crystal & space group & system & theory & remark & result \\
\hline
monoclinic Rb$_2$GeS$_3$ & C2/m, no. 12 & - & r2SCAN+rVV10 & - & volumetric mass density 3.14 g/cm^3; formation energy ΔE$_{cp}$ relative to the most competing phases -28 meV atom⁻¹; E$_{coh}$ 3.62 eV atom⁻¹ \\
cubic SrNd$_2$O$_4$ & Fd$\bar{3}$m, no. 227 & - & DFT-r2SCAN & - & lattice thermal conductivity κ$_a$ at 300 K from r2SCAN BTE calculations 10.70 W/m·K; phonon thermal conductivity along b at 300 K from r²SCAN Boltzmann transport calculations 10.70 W/m·K; lattice thermal conductivity along [001] at 300 K obtained by solving the BTE with r2SCAN force constants 10.70 W/m·K; phonon mean free path at which the normalized cumulative κ$_L$ reaches 0.5 (BTE with r2SCAN, T = 300 K) 126.0 nm; lattice contribution to the thermal conductivity at 300 K (directional average, single isotope per element, r2SCAN + BTE) 10.85 W/m·K; four-phonon scattering fraction for heat-carrying modes at 300 K from the Boltzmann transport equation with r2SCAN 4.4 % \\
monoclinic ZnSc$_6$S$_4$ & C2/m, no. 12 & - & DFT-r2SCAN & - & heat of formation -1.55 eV atom⁻¹ \\
dolomite-type BaSn(BO$_3$)$_2$ & - & - & r2SCANh & - & average volume per atom 12.8 A^3/atom \\
tetragonal CeAg2Si2(110) surface & I4/mmm & - & DFT-r2SCAN & - & surface energy γ 1.35 J/m^2 \\
SrFeTeO6 & C2 & start: r²SCAN & G0W0@r2SCAN & - & QP gap E$_g$ from r2SCAN-based G0W0 2.19 eV; smallest same-spin direct gap from G0W0 on top of r²SCAN 2.32 eV; spin splitting of the conduction band edge (r2SCAN+G0W0) 0.00 eV; exchange splitting of the valence band maximum from G₀W₀ on top of r²SCAN 0.00 eV \\
triclinic Ba$_2$As$_2$O$_7$ & P$\bar{1}$, no. 2 & - & DFT-r2SCAN & with a line 94% as strong at 258 cm⁻¹ & position of the strongest Raman peak between 120 and 400 cm⁻¹ 268 cm⁻¹ \\
monoclinic SrMo$_3$O$_{10}$ & P2$_1$/c, no. 14 & - & r2SCANh & - & electronic part of the relative permittivity (ε$_{el}$) 4.22; wavenumber of the lowest optical phonon at the Γ point 37 cm⁻¹; highest zone-centre vibrational frequency including the LO shift 1024 cm⁻¹ \\
tetragonal GeS$_2$ & P4$_2$/nmc, no. 137 & temperature: 300, carriers: holes, doping: 19 & DFT-r2SCAN & - & best-to-worst-axis S²σ ratio at 300 K from AMSET, at the hole concentration that maximises the best-axis S²σ 105.9; maximum p-type thermoelectric figure of merit at 300 K (assumed κ$_L$) 0.83; hole deformation potential 2.9 eV; high-frequency dielectric constant used as input to AMSET 5.6 \\
BiV5O10 & P1 & - & r2SCAN+U with the gap of HSE06, with independent particles & - & film k at 365 nm 0.83; 365 nm refractive index (RI) of the film 2.51 \\
trigonal Sc$_2$V$_4$O$_9$ & P$\bar{3}$c1, no. 165 & - & DFT-r2SCAN & - & compression modulus 204 GPa \\
trigonal ZrTiInN & P$\bar{3}$m1, no. 164 & - & Boltzmann equation in r2SCAN & without scattering by electrons; metallic, and in good metals electrons carry most of the heat; the lattice part leaves out scattering by electrons, so may be too high & ratio of largest to smallest principal lattice thermal conductivity at 300 K from the phonon Boltzmann equation at the r²SCAN level 2.76; lattice thermal conductivity along the least conductive direction at 300 K (BTE, r2SCAN) 6.40 W/m·K; isotropic average of the lattice thermal conductivity at 300 K at the r2SCAN level 13.94 W/m·K \\
(100)-oriented orthorhombic Dy$_3$MgIn surface & Cmcm, no. 63 & - & DFT-r2SCAN & - & surface energy γ 1.02 J/m^2 \\
(001)-oriented monoclinic Sr$_4$V$_4$O$_{11}$ surface & C2, no. 5 & - & DFT-r2SCAN & - & ionization potential (IP) 3.12 eV \\
Mg3Zr2O7 & Cmcm & (001) surface & DFT-r2SCAN & - & surface energy γ 0.99 J/m^2 \\
orthorhombic GaSiP & Imm2, no. 44 & - & Boltzmann equation in r2SCAN+rVV10 & - & fractional contribution of intermode tunnelling to κ$_{ph}$ at T = 300 K from the phonon Boltzmann equation in r2SCAN 0.17 %; ratio of largest to smallest principal lattice thermal conductivity at 300 K from the phonon Boltzmann equation at the r²SCAN level 1.15; lattice thermal conductivity along the least conductive direction at 300 K (BTE, r2SCAN) 47.16 W/m·K; mean phonon Γ/ω at 300 K (r2SCAN BTE) 0.56 %; isotropically averaged lattice contribution to the thermal conductivity at 300 K (vdW-corrected r2SCAN) 49.7 W/m·K \\
alpha-CaAlF$_5$ & - & - & DFT-HSE06 & - & calculated E$_g$ (direct) 9.63 eV \\
rhombohedral Cd$_4$TeS$_3$ & R3m, no. 160 & - & Boltzmann equation in the hybrid HSE06 & - & wave-like tunneling fraction of κ$_L$ at 300 K from the Boltzmann transport equation with HSE06 2.00 %; anisotropy factor κ$_{lat}$(max)/κ$_{lat}$(min) at T = 300 K from the BTE with the HSE06 hybrid functional 1.22; lattice contribution to the thermal conductivity at 300 K, minimized over direction (Boltzmann equation, HSE06 hybrid functional) 4.66 W/m·K; mean phonon Γ/ω (HSE06, 300 K) 1.4 %; HSE06-BTE ⟨κ$_l$⟩ at 300 K 5.35 W/m·K \\
orthorhombic Sc$_5$SbSe$_4$ & Immm, no. 71 & - & r2SCAN+rVV10, from the Fermi surface & - & average plasma frequency ω$_p$ 4.59 eV \\
rhombohedral SrAl$_2$Sb$_2$O$_7$ & R32, no. 155 & - & r2SCAN+rVV10 & - & heat of formation -2.56 eV atom⁻¹ \\
SrMo2O4(AsO4)2 & P21/c & - & DFT-r2SCAN & - & r2SCAN Boltzmann-transport lattice thermal conductivity κ$_l$ along the best-conducting direction at 300 K 2.32 W/m·K \\
CaZn2F6 & P-31m & (2-1-12) surface & r2SCAN+rVV10 & - & surface energy γ 0.72 J/m^2 \\
(001)-oriented monoclinic Ba$_5$GeBr$_5$ surface & C2/m, no. 12 & - & DFT-r2SCAN & - & surface energy γ 0.22 J/m^2 \\
Cu3ZnW4O16 & P1 & - & r2SCAN+U & - & average volume per atom 11.1 A^3/atom \\